Simulation summary

Within r2SCAN, Ga3 La1 Sr1 [Cmcm] is found to have a density of 5.44 g/cm³, an energy above competing phases of 70 meV/atom, a cohesive energy of 3.47 eV/atom and a states at Fermi level of 0.66 per eV per atom.
Within r2SCAN, the (001) surface of LaAg10Al2 [Fmmm] is found to have a surface energy of 1.07 J/m2.